{"formula": "Co4NiCu", "sg": "P-6", "case": "Mn substituting for Cu, 1 in 6", "xc": "PBEsol", "unit cell dimension a [angstrom]": 4.265, "length of lattice vector c [angstrom]": 4.022, "average distance from the dopant site to its 12 nearest neighbors [angstrom]": 2.463, "volumetric strain based on volume per atom [%]": 0.323}
{"formula": "Ge2Mg2O8Sn", "sg": "#12", "xc": "MS2", "remark": "doubtful: it includes the strain energy of another functional's geometry", "energy relative to the composition-weighted average of Mg2Ge3O8 and Mg2Sn3O8 in their C2/m forms [meV per atom]": 19.24}
{"formula": "KSrBrI2", "sg": "Cmcm", "xc": "r²SCAN+rVV10", "calculated width of the largest electronic gap close to EF [eV]": 4.316, "calculated HOMO-LUMO energy gap ΔEHL [eV]": 4.316}
{"formula": "CoCuSn6", "sg": "#148", "case": "(10-10) facet, 3.5-Å-thick slab", "xc": "HSE06", "D(E) averaged from about 0.2 eV below to about 0.2 eV above EF [states/eV per atom]": 0.409}
{"formula": "CuMgPd2", "sg": "#225", "case": "(110) facet, 4.3-Å-thick slab", "xc": "PBEsol", "surface energy [J m-2]": 1.45}
{"formula": "Al4Cu2Ti3", "sg": "#12", "case": "(010) facet, 8.5-Å-thick slab", "xc": "r²SCAN+rVV10", "D(E) averaged from about 0.2 eV below to about 0.2 eV above EF [states/eV per atom]": 0.714}
{"formula": "Ag6ClF3Mo2O7", "sg": "#156", "xc": "HSE06", "calculated width of the largest electronic gap close to EF [eV]": 3.134, "calculated HOMO-LUMO energy gap ΔEHL [eV]": 3.134}
{"formula": "Se6TiV2", "sg": "#12", "xc": "rVV10", "ΔEf [eV per atom]": -0.77}
{"formula": "Li2Sb", "sg": "#190", "case": "As dopant on a Sb site (11-fold site), 1/12 substitution", "xc": "PBEsol", "energy of substitution [eV]": -0.17}
{"formula": "CdP2Si chalcopyrite", "case": "Ni dopant on a Cd site, 1/10 substitution", "xc": "HSE06", "calculated HOMO-LUMO energy gap ΔEHL [eV]": 1.119}
{"formula": "Hf2Ta2AlC3", "sg": "P63/mmc", "xc": "HSE06", "bulk modulus [GPa]": 222}
{"formula": "Ir3Ti4V", "sg": "#139", "case": "(100) facet, 10.8-Å-thick slab", "xc": "PET-OMat-S (machine-learned potential)", "surface energy [J m-2]": 2.05}
{"formula": "delta-Al3Pd2", "xc": "r2SCAN", "D(E) averaged from about 0.2 eV below to about 0.2 eV above EF [states/eV per atom]": 0.213}
{"formula": "AlMnRh2", "sg": "#225", "case": "(110) facet, 6.3-Å-thick slab", "xc": "optB86b-vdW", "D(E) averaged from about 0.2 eV below to about 0.2 eV above EF [states/eV per atom]": 0.803, "largest on-site spin moment [μ_B]": 3.800}
{"formula": "Co2Hf5Sb", "sg": "#69", "case": "Mo dopant on a Hf site (3-fold site), 1/20 substitution", "xc": "r2SCAN", "unit cell dimension a [angstrom]": 9.982, "unit cell dimension b [angstrom]": 9.577, "length of lattice vector c [angstrom]": 12.76, "average distance from the dopant site to its 3 nearest neighbors [angstrom]": 2.572, "volumetric strain based on volume per atom [%]": -1.696}
{"formula": "AlHf5Sn2", "sg": "#15", "xc": "r2SCAN", "D(E) averaged from about 0.4 eV below to about 0.4 eV above EF [states/eV per atom]": 0.758}